## WVSe4 [P-6m2], on the lattice of WMoSe4
rev-vdW-DF2 results
computed bandgap: 0.0 eV

## AgZnF3 [Cmcm], at p = 16 GPa
RPBE+U results
computed bandgap: 1.6 eV

## ordered W0.375Mo0.625 [Cmm2], uniaxially strained by +1.2% along [100]
PBEsol results
computed bandgap: 0.0 eV

## Ga6PAs5 [P3m1]
PBEsol results
computed bandgap: 0.6 eV